Computed values

AsGaInN in R3m; DFT (PBE); volume per atom: 20 A^3/atom
8H-SiC in P63mc, -4.5% uniaxial strain along [0001], other dimensions held; DFT (r2SCAN); conduction-band effective mass: 0.38 m0 [experiment: unstrained SiC (α, P63mc): electron mass 0.6 m_e (averaged effective mass)]
B2NP in P3m1, (11-20) in-plane biaxial strain of -1%; HSE06@PBE; theoretical VBM–CBM gap: 1.1 eV
Li2NbBiO6 in R3; DFT (PBE); conduction-band effective mass: 0.64 m0